First-principles data

Mg₃SSe₂ (space group I4̄m2, No. 119), (100) slab, d_slab = 4.1 Å / PBEsol / average nearest-neighbour interatomic distance 2.427 Å / slab thickness between the outermost nuclei 3.987 Å / smallest interatomic separation 2.362 Å
monoclinic indium monoselenide (space group C2/m, No. 12), nanosheet, 1-layer / PBE+D3(BJ) / average nearest-neighbour interatomic distance 2.669 Å / height difference Δz between the highest and lowest atoms 3.426 Å / a-axis lattice constant 4.042 Å / cell length b 11.11 Å
ZrVMnOs (space group F4̄3m, No. 216), (110) slab, d_slab = 6.6 Å / PBE (remark: doubtful) / average nearest-neighbour interatomic distance 2.580 Å / slab thickness between the outermost nuclei 4.817 Å / smallest interatomic separation 2.496 Å
WMo2 (space group Fmmm), (010) surface, 11.1 Å film / PBEsol / average nearest-neighbour interatomic distance 2.656 Å / slab thickness between the outermost nuclei 8.732 Å / smallest interatomic separation 2.638 Å
CdZn₄S₄Se (space group R3m, No. 160), (112̄0) slab, d_slab = 7.8 Å / PBEsol / average nearest-neighbour interatomic distance 2.306 Å / slab thickness between the outermost nuclei 6.640 Å / smallest interatomic separation 2.248 Å
CoPdSi₂ (space group P2₁, No. 4), (001) slab, d_slab = 9.2 Å / PBEsol / average nearest-neighbour interatomic distance 2.329 Å / slab thickness between the outermost nuclei 8.082 Å / smallest interatomic separation 2.269 Å
Ti₂NbAl₃ (space group P3̄m1, No. 164), (101̄0) slab, d_slab = 7.8 Å / PBEsol / average nearest-neighbour interatomic distance 2.651 Å / slab thickness between the outermost nuclei 6.649 Å / smallest interatomic separation 2.605 Å
RhCo (space group R3̄m, No. 166), (112̄0) slab, d_slab = 7.9 Å / PBE / average nearest-neighbour interatomic distance 2.484 Å / slab thickness between the outermost nuclei 6.521 Å / smallest interatomic separation 2.399 Å